Computed values

## CdHg3SSe3 (space group Amm2)
r²SCAN results
G_Hill: 13.91 GPa
polycrystalline Young's modulus (Hill): 38.33 GPa
ΔH_mix relative to Cd₄SSe₃ (Amm2) and Hg₄SSe₃ (Amm2): -1.320 meV per atom
isotropic Poisson ratio (VRH): 0.378
speed of sound (longitudinal, polycrystalline): 3.151 km s⁻¹
polycrystalline transverse sound velocity: 1.396 km s⁻¹

## RhAg8 (space group I4/mmm)
PET-OMat-S (machine-learned potential) results
G_Hill: 27.06 GPa
polycrystalline Young's modulus (Hill): 74.02 GPa
C11: 142.6 GPa
C12: 56.31 GPa
C13: 82.47 GPa
C33: 112.3 GPa